Q: What does r2SCAN+U give for O₆Tc₂Ti in No. 162?
A: The largest local moment is 1.32 μ_B, the magnetization is 0.00 T and the magnetic energy difference ΔE = E_other − EFM (lowest-energy other order) is -149 meV per magnetic atom.

Q: What does r2SCAN+rVV10 give for defect chalcopyrite Al₂CdTe₄ in No. 82?
A: The shear modulus is 18 GPa and the Young's modulus of elasticity is 46 GPa.